Simulation summary

Task: estimate the PBEsol (partly with r2SCAN force constants) + T-matrix and Boltzmann transport result for W on C's site in 3C-SiC (F-43m) (charge +4, W relaxed off the site, like an interstitial beside a vacancy, no free-carrier scattering) (remark: the same calculation in r2SCAN missed its lab check on dopants that give free carriers; the defect's scattering is probably a little low; may not be converged in the phonon mesh; rough, as it's largely extrapolated to long waves).
Answer: lattice thermal conductivity at 300 K (1e21 defects/cm³) 25.6 W/(m K)